According to r²SCAN, an ordered alloy with Sc on 1 of 8 Ti sites in TiN (space group Fm-3m) (neutral Ti7ScN8 cell of symmetry Fm-3m, in tension along [100], other stresses relaxed) has a length of the most stretched Ti–N bond at 0% tensile strain of 2.096 Å, a length of the most stretched Ti–N bond at 1% tensile strain of 2.117 Å, a length of the most stretched Ti–N bond at 2.5% tensile strain of 2.149 Å, a length of the most stretched Ti–N bond at 5% tensile strain of 2.203 Å, a length of the most stretched Ti–N bond at 7.5% tensile strain of 2.257 Å and a length of the most stretched Ti–N bond at 10% tensile strain of 2.311 Å.